{"formula": "GeSi2N4", "sg": "Pm, #6", "case": "neutral N vacancy (VN) (site 6 of 8), 28 atoms per supercell", "xc": "PBE", "remark": "doubtful", "net spin magnetisation per cell [μ_B]": 0.346, "largest local spin magnetic moment μ_spin [μ_B]": 0.102}
{"formula": "Cs2Mn3S4", "sg": "Ibam, #72", "case": "Fe at the Mn position (FeMn) (site 1 of 2), Fe doping level: 16.7%", "xc": "LDA", "remark": "not the ground state; doubtful: the moment doesn't fit the electron count, so bands are partly filled on this k-mesh", "net spin magnetisation per cell [μ_B]": 23.5, "largest local spin magnetic moment μ_spin [μ_B]": 3.854}
{"formula": "2H-MoSe2", "sg": "P6_3/mmc, #194", "case": "Nb at the Mo position (NbMo), doped at 1 in 8, biaxially strained by +3.6% in the (0001) plane", "xc": "HSE06", "remark": "doubtful", "net spin magnetisation per cell [μ_B]": 0.498, "largest local spin magnetic moment μ_spin [μ_B]": 0.131}
{"formula": "SnGe3Si2N8", "sg": "Pm, #6", "case": "Al at the Ge position (AlGe) (site 2 of 3), 1-in-6 replacement", "xc": "HSE06", "remark": "doubtful", "net spin magnetisation per cell [μ_B]": 1}
{"formula": "delafossite CuInO2", "sg": "R-3m, #166", "case": "Hg at the In position (HgIn), 1-in-7 replacement", "xc": "PBEsol", "remark": "doubtful", "net spin magnetisation per cell [μ_B]": 1}
{"formula": "Y2Sc2InN5", "sg": "R-3m", "case": "neutral Sc vacancy, 30-atom cell", "xc": "TPSS", "remark": "doubtful: the moment doesn't fit the electron count, so bands are partly filled on this k-mesh", "net spin magnetisation per cell [μ_B]": 2.03, "largest local spin magnetic moment μ_spin [μ_B]": 0.258}
{"formula": "Na3Ag2Cl5", "sg": "Immm", "case": "neutral Ag vacancy, 30-atom cell", "xc": "PBEsol", "remark": "doubtful", "net spin magnetisation per cell [μ_B]": 0.995}
{"formula": "MgZnO2", "sg": "P4/mmm", "case": "neutral Zn vacancy, 32-atom cell", "xc": "PBEsol", "remark": "doubtful: the moment doesn't fit the electron count, so bands are partly filled on this k-mesh", "net spin magnetisation per cell [μ_B]": 0.516, "largest local spin magnetic moment μ_spin [μ_B]": 0.056}
{"formula": "SnSb2Te4", "sg": "R-3m", "case": "neutral Te-on-Sn antisite, 28-atom cell", "xc": "r²SCAN+rVV10", "remark": "doubtful: the moment doesn't fit the electron count, so bands are partly filled on this k-mesh", "net spin magnetisation per cell [μ_B]": 1.559, "largest local spin magnetic moment μ_spin [μ_B]": 0.364}
{"formula": "TaNbO5", "sg": "Pm, #6", "case": "neutral O vacancy (VO) (next to 2 Ta), 28 atoms per supercell", "xc": "r2SCAN", "remark": "doubtful: the moment doesn't fit the electron count, so bands are partly filled on this k-mesh", "net spin magnetisation per cell [μ_B]": 0.566, "largest local spin magnetic moment μ_spin [μ_B]": 0.043}
{"formula": "In3GaSe3S", "sg": "P3m1, #156", "case": "I at the Se position (ISe) (site 1 of 3), 1-in-12 replacement", "xc": "r²SCAN+D3(BJ)", "remark": "doubtful", "net spin magnetisation per cell [μ_B]": 0.333, "largest local spin magnetic moment μ_spin [μ_B]": 0.018}
{"formula": "Y2Sc3InN6", "sg": "Pm, #6", "case": "neutral Y vacancy (VY) (site 1 of 2), 36 atoms per supercell", "xc": "r2SCAN", "net spin magnetisation per cell [μ_B]": 1.028, "largest local spin magnetic moment μ_spin [μ_B]": 0.146}
{"formula": "Mg3ZnF8", "sg": "Cmmm, #65", "case": "neutral F vacancy (VF) (site 3 of 3), 24 atoms per supercell", "xc": "PBE", "remark": "doubtful", "net spin magnetisation per cell [μ_B]": 0.000, "largest local spin magnetic moment μ_spin [μ_B]": 0.000}
{"formula": "ferroelectric LiNbO3", "case": "W at the Nb position (WNb), 1-in-8 replacement", "xc": "PBEsol", "remark": "doubtful", "net spin magnetisation per cell [μ_B]": 0.333, "largest local spin magnetic moment μ_spin [μ_B]": 0.131}
{"formula": "Ge3Si3N8", "sg": "P-6, #174", "case": "In at the Ge position (InGe), 1-in-6 replacement", "xc": "PBEsol", "remark": "doubtful: the moment doesn't fit the electron count, so bands are partly filled on this k-mesh", "net spin magnetisation per cell [μ_B]": 0.669, "largest local spin magnetic moment μ_spin [μ_B]": 0.193}
{"formula": "K2SbNbO6", "sg": "Amm2, #38", "case": "N at the O position (NO) (next to 2 Nb), N doping level: 16.7%", "xc": "PBE0", "net spin magnetisation per cell [μ_B]": 1, "largest local spin magnetic moment μ_spin [μ_B]": 0.637}